Crystal & Case & Method & Remark & Integrated IR absorption intensity per cell, polarised along the surface normal [km/mol] \\
\hline
alpha-cristobalite SiO2 (101) surface carrying 4.9 × 10¹⁴ single silanols/cm² & band of the antisymmetric C-H stretch of CH2 bonded to C and Zn (mixed with the antisymmetric C-H stretch of CH3 bonded to C; one mode per cell) at the reacting site after the step Hf-O-H* + ZnEt2 → Hf-O-ZnEt* + C2H6 (earlier: HfCl4 binds at O-H and loses Cl as HCl, then H2O replaces the grafted group's Cl with OH, releasing HCl (three times)), 1.6 nm² surface cell & DFT (PBEsol) & not checked against measurements; another conformer than in r2SCAN+rVV10; the product may have lower forms & 0.2 \\
dimerized Si(100) slab (2×1 reconstruction, one terminal H per dimer atom) & band of the bend of CH bonded to two C and Hf (the 5th highest in wavenumber of 6 such; 6 modes per cell) at the reacting site after the step Si-H* + Hf(MeCp)2Me(OMe) → Si-Hf(MeCp)2(OMe)* + CH4, 1.2 nm² surface cell & rev-vdW-DF2 & not checked against measurements; the product may have lower forms & 3.4 \\